Simulation summary

| Compound | System | Method | Remark | Shortest bond length Al-O [Å] | Longest bond length Al-O [Å] | Bond length Al-S (to the adsorbate) [Å] |
|---|---|---|---|---|---|---|
| amorphous Al₂O₃ with 7.2 OH groups/nm² | surface Al atom (bonded to 3 O, and to S of the adsorbate; 1.7 Å below the adsorbate-free surface's top heavy atom) beside reacted atomic S (turned into HOS (with OH from the slab, on Al)), coverage 0.90 per nm² | r²SCAN+rVV10 | one small patch, and a learned potential made the glass; the surface is metastable, as it has a lower form; other products may be lower | 1.75 | 1.83 | 2.25 |